DFT results

According to rev-vdW-DF2, the reaction Mo(CO)6* → Mo(CO)5* + CO* on Mo(321) (remark: this method missed its lab check) has a forward activation barrier from the adsorbed reactant of 0.02 eV and a TS energy vs. gas-phase reactant of -5.33 eV.
At the RPBE//rev-vdW-DF2 level, adsorbed Ru(acac)2(CO)2 → adsorbed Ru(acac)(CO)2 + adsorbed acac on Ru(10-15) pre-covered by Si at 5.9 nm⁻² (1.69 nm² cell, acac: acetylacetonate) (remark: DFT didn't follow the whole path; the reactant is unbound in this method, so this means little) shows a forward activation barrier from the adsorbed reactant of 0.66 eV.
According to RPBE//rev-vdW-DF2, the reaction cyclo[CH(SiI)CHCHCHCH]* → (Cp)* + SiI* on Co/Si-terminated CoSi2(110) has a forward activation barrier from the adsorbed reactant of 0.54 eV.
At the RPBE//rev-vdW-DF2 level, the reaction Al(acac)Cl2* → AlCl2* + acac* on Al/Cu-terminated θ-CuAl2(101) (acac: acetylacetonate) (remark: DFT didn't follow the whole path; the reactant is unbound in this method, so this means little; the top lies below the separated reactants or products) shows a forward activation barrier from the adsorbed reactant of -0.14 eV.